[LC-ωPBE-D3(BJ)/SMD//B3LYP-D4] the aqueous cleavage of the Si-Si bond of Si(SiH3)2(OH)-SiH3 (a cluster model of silicon) by HF, no further explicit waters, etchant at 1 mol/L, direct path with no adduct (remark: this method missed its lab check): G_rel of the reactant complex (RC) at 25 °C, with the infinitely separated reactants set to zero = 4.1 kJ mol⁻¹, Gibbs energy of the transition state relative to the separated reactants (Si-F forms, Si-Si breaks and H transfer, 25 °C) = 165.7 kJ/mol, Gibbs free energy of the product complex relative to the separated reactants at 25 °C = -93.3 kJ mol⁻¹
[DFT (LDA)] ZrO₂ with the monoclinic P21/c structure, Tb acceptors on 6.25% of the cation sublattice, O-site vacancies (1.56%) providing charge compensation, stress-free, one quasi-random Zr30Tb2O63 cell (remark: not checked against measurements): pseudocubic short-axis length = 5.124 Å, intermediate axis length of the pseudocubic unit cell = 5.185 Å, long-axis lattice parameter of the pseudocubic cell = 5.272 Å
[DFT-r2SCAN] amorphous indium zinc oxide with an atomic In:Zn ratio of 1:3, In atom (bonded to 6 O; 2.30 Å from the defect) at interstitial H (charge -1; as a hydroxyl; nearest metals In at 2.3 Å, Zn at 2.4 Å, Zn at 2.6 Å, In at 2.7 Å and Zn at 2.7 Å) (remark: not checked against measurements; a learned potential made the glass; it may ionize in a larger cell; metals trap two of the electrons, and in HSE06 such forms are almost never as stable as charge +1; without the cell's charged background, about 0.2 eV higher per unit of positive charge; with the core hole its sign may differ): In 1s XPS binding energy shift (initial-state approximation) referenced to the mean of all In sites in the defect-free film = 0.51 eV, initial-state ΔBE(In 1s) vs. the same atom without the defect = 0.62 eV
[rev-vdW-DF2] an adlayer of atomic Ni on Ni/Si-terminated NiSi(111), 1.16 nm² cell (remark: not checked against measurements; the surface itself rearranges; lies above a mixture of thinner and denser layers in rev-vdW-DF2; may be far too high, as forms that rebuild the surface were set aside): E_form per adsorbate (mean, 13.0 nm⁻², μ_Ni = bulk Ni) = -0.06 eV